Computed values

DFT (r2SCAN) run on Mg6PtAg2 [P-3m1] finished: width of hyperbolic range = 0.00 eV, mean interband ε2 from 800 to 2500 nm = 31
DFT (r2SCAN) run on Ag4CuGa2 [Cmmm] finished: shear modulus = 29.9 GPa, Young's modulus = 81.1 GPa, Poisson ratio = 0.36, density = 8.93 g/cm³, hydrostatic bulk modulus = 94.6 GPa, universal anisotropy index = 1.9